DFT results

With DD-PBE0 on HSE06 geometries, we obtain for Ga-site Co in ZB GaAs (-1 charge state, S = 3/2, nearly tetrahedral (Td) symmetry) a combined contribution of all arsenic atoms to the net spin magnetisation of 0.46 electrons, a combined contribution of all cobalt atoms to the net spin magnetisation of 2.33 electrons and a combined contribution of all gallium atoms to the net spin magnetisation of 0.21 electrons.